Computed values

compound & space group & theory & S adsorption energy (RPBE) [eV] \\
\hline
Ag11Sb(0001) slab & P-3m1 & RPBE & -0.39 \\